Computed values

compound; symmetry; system; theory; remark; result; lab value
ordered GaP0.5As0.5 (100); Pmn21; 5.9 Å thick; HSE06@PBE; -; theoretical smallest direct gap 2.043 eV; GaP0.5As0.5 (alloy, F-43m): smallest direct gap 2.04 eV (polycrystal, 1e+17 carriers per cm³, 300 K, electroreflectance)
LaSi2NbO8; I-4m2; -; DFT (PBE); doubtful; effective mass of electrons 5.14 m₀; -
VWCo2Si2; Pmc21; -; PET-OMat-S (machine-learned potential); -; ΔEf -0.51 eV per atom; -
WRuN (100); P4/nmm; 4.2 Å thick; DFT (PBEsol); -; DOS within ~0.2 eV of EF 0.646 states/eV per atom; -